Task: estimate the r²SCAN result for the (010) surface of Rb3Au7 (space group Cmmm).
Answer: γ_surf 0.5 J/m²

Task: estimate the r²SCAN result for SrZn2As2 (space group P-3m1).
Answer: crystal density 5.47 g/cc, formation energy ΔEcp relative to the most competing phases -91 meV atom⁻¹ and cohesive energy Ec 2.91 eV/atom